formula & system & method & remark & result \\
\hline
a-MoO$_3$ with 4.1 OH/nm² (Mo native oxide model) & reaction RuCp2 → C10H9Ru* + H* (by C-H scission, and then H2O leaves to the gas, taking the surface's OH with it; RuCp2 = bis(cyclopentadienyl)ruthenium), 1.46 nm² periodic slab, gas held at 10 Pa & transition-state theory on rev-vdW-DF2//r²SCAN+rVV10 & not checked against measurements; a structure isn't fully relaxed; one patch of a glass that a learned potential made; the path was followed in a higher electronic state; with estimated vibrations & E$_a$,des of the gaseous product at 250 °C (Arrhenius) 1.53 eV; log10[k$_{des}$(product) (s⁻¹)] at 250 °C 2.4 \\
amorphous Si$_3$N$_4$ with 4.3×10¹⁴ cm⁻² NH$_2$ and 4.3×10¹⁴ cm⁻² NH & MoCl5 adsorbed on a full inhibitor layer of phenol (bound by phenol → C6H5O* + H*; 1.7 per nm²), surface cell area 1.16 nm² & transition-state theory on r²SCAN+rVV10 & not checked against measurements; one patch of a glass that a learned potential made; the slab has a lower form; with estimated vibrations & E$_a$(molecular desorption, 400 °C) in the Arrhenius rate law 1.56 eV; log10 of the frequency factor for molecular desorption in s⁻¹ at 400 °C 19.2; 250 °C rate constant for desorption as the intact molecule, as log10(k/s⁻¹) 4.2; 400 °C rate constant for desorption as the intact molecule, as log10(k/s⁻¹) 7.5; 550 °C rate constant for desorption as the intact molecule, as log10(k/s⁻¹) 9.7 \\
bare Ru(0001) surface & reaction C2H5S2* → C2H4 + HS* + S* at a full inhibitor layer of 1,2-ethanedithiol (bound by ethanedithiol → C2H5S2* + ½ H2; 3.2 per nm²), surface cell area 1.57 nm² & transition-state theory on optB88-vdW//r²SCAN+rVV10 & r2SCAN+rVV10 missed its lab check on layers' densities and losses; with estimated vibrations & activation energy of the forward reaction from the local Arrhenius slope at 250 °C 0.09 eV; log10[k₊ (s⁻¹)] for the forward reaction at 250 °C 13.0; log10(r$_{fwd}$ / s⁻¹) per site at 250 °C, reverse reaction neglected 12.7 \\
methylated amorphous SiO$_2$ with 2.8 Si-CH$_3$/nm² and 1.4 OH/nm² (model of SiOCH) & reaction O-[C3H9Si]* + Co(iPr-amd)2 → O-Co(iPr-amd)* + [C3H9Si]iPr-amd (Co(iPr-amd)2 = bis(N,N'-diisopropylacetamidinato)cobalt) at a full inhibitor layer of (dimethylamino)trimethylsilane (bound by SiMe3(NMe2) + H* → SiC3H9* + C2H7N; 0.7 per nm²), 1.45 nm² periodic slab, gas held at 10 Pa & transition-state theory on r²SCAN+rVV10 & not checked against measurements; one patch of a glass that a learned potential made; the slab may have a lower form; with estimated vibrations & log10 of the frequency factor for reaction of the adsorbed molecule in s⁻¹ at 250 °C 11.5; lg(k/s⁻¹) for the reaction starting from the adsorbed state, 250 °C -10.2 \\